Computed values

Ca2Y3LuO8 [Cm] was studied in DFT-HSE06 (remark: doubtful: it includes the strain energy of another functional's geometry), where its energy of mixing from CaLu2O4 and CaY2O4 in the Cmcm structure equals 0.576 meV/atom.